Simulation summary

tetragonal Ti₄Co₅In (P4/mmm) was studied in r²SCAN, where its V/N equals 13.7 Å^3/atom. Within r²SCAN, hexagonal Zr₃NiRhPdAl₃ (P6̄) is found to have a magnitude of the Ni quadrupole coupling constant of 13.4 MHz, a highest nuclear quadrupole resonance frequency of nickel of 6.69 MHz, an EFG tensor eigenvalue Vzz for Rh of 19.2 ×10²¹ V/m², an EFG asymmetry parameter η at the Rh site of 0.00, an EFG tensor eigenvalue Vzz for Pd of 16.3 ×10²¹ V/m² and an EFG asymmetry parameter η at the Pd site of 0.00. Within r²SCAN+rVV10, orthorhombic C₁₂H₁₂Br₂CdN₄O₆ (Fdd2) is found to have an elastic stiffness constant C11 of 16.6 GPa, an elastic stiffness constant C12 of 14.9 GPa, an elastic stiffness constant C13 of 10.2 GPa, an elastic stiffness constant C22 of 33.9 GPa, an elastic stiffness constant C23 of 8.9 GPa and an elastic stiffness constant C33 of 20.6 GPa. Within r²SCAN, HfFe4Cu (F-43m) is found to have a B0 of 153 GPa. Within r²SCAN, orthorhombic NaPtPb₂ (Cmcm) is found to have a L* (CIELAB colour) of 77, an a* of 1, a yellowness (b*) of 2 and a CIELAB chroma C* of 2. monoclinic Cu₂InRuO₆ (C2/c) was studied in r²SCAN+U, where its net spin moment equals 0.00 Bohr magnetons per atom. Within HSE06, Mg2CrWO6 (P21/c) is found to have a computed energy gap of 0.99 eV. Within r²SCAN, tetragonal ordered Ta₀.₅Nb₀.₅Ir₃ (P4/mmm) is found to have a R at λ = 450 nm of 61 %, a R at λ = 550 nm of 61 %, a R at λ = 633 nm of 58 % and a R at λ = 650 nm of 58 %. Within r²SCAN+rVV10, Zr3TeI7 (P3m1) is found to have a net spin moment of 0.27 Bohr magnetons per atom. Fr2NaInCl6 (Fm-3m) was studied in r²SCAN+rVV10, where its n(In 5s) per atom summed over filled states equals 0.8, its band center ε_5s − E_VBM of occupied In states equals -5.91 eV, its n(In 5p) per atom summed over filled states equals 1.4, its n(Cl 3p) per atom summed over filled states equals 5.6 and its band center ε_3p − E_VBM of occupied Cl states equals -0.98 eV. Within r²SCAN, tetragonal ScHf₂Ga₂ (P4/mbm) is found to have a density of states at the Fermi level with spin-orbit coupling of 0.70 per eV per atom. Within r²SCAN, hexagonal ZrS (P6₃/mmc) is found to have a L* (CIELAB colour) of 77, an a* of 0.00, a yellowness (b*) of 2 and a CIELAB chroma C* of 2.